When Ti2O3 (trigonal, R-3c) is measured, the density is 4.6 g/cm³. According to r²SCAN+U, Th2S3-type Ti2O3 has a calculated density of 5.17 g/cc and a decomposition energy (negative if stable) of 63 meV per atom.
As measured, GeAs (C2/m) has a density of 5.37 g/cm³ (SiAs type, directly measured density). According to rev-vdW-DF2, monoclinic GeAs in C2/m has a calculated density of 5.17 g/cc and a decomposition energy (negative if stable) of -9 meV per atom.
At the r²SCAN+rVV10 level, Ho3TlTe2 in Immm shows a calculated density of 9.27 g/cc, a decomposition energy (negative if stable) of -5 meV per atom and a Fermi-level density of states of 0.22 per eV per atom.
According to r²SCAN, InPt5Si in P4/mmm has a calculated density of 16.69 g/cc, a decomposition energy (negative if stable) of -5 meV per atom, an energy of cohesion of 5.67 eV/atom and a Fermi-level density of states of 0.41 per eV per atom.
At the r²SCAN level, TaTeS in P2_1/m shows a calculated density of 7.60 g/cc, a decomposition energy (negative if stable) of 48 meV per atom, an energy of cohesion of 5.15 eV/atom and a Fermi-level density of states of 0.41 per eV per atom.
According to r²SCAN, CaAgF4 in I4/mcm has a calculated density of 4.53 g/cc, a decomposition energy (negative if stable) of -12 meV per atom and an energy of cohesion of 4.21 eV/atom.
Experimentally, Al2CaO4 (phase not stated) has a density of 2.981 g/cm³ (298 K, monoclinic). According to r²SCAN+rVV10, Al2CaO4 in P2_1/m has a calculated density of 3.66 g/cc, a decomposition energy (negative if stable) of -16 meV per atom and an energy of cohesion of 6.40 eV/atom.
At the r²SCAN level, In2Zn5S8 in I-4m2 shows a calculated density of 4.17 g/cc, a decomposition energy (negative if stable) of 27 meV per atom and an energy of cohesion of 3.25 eV/atom.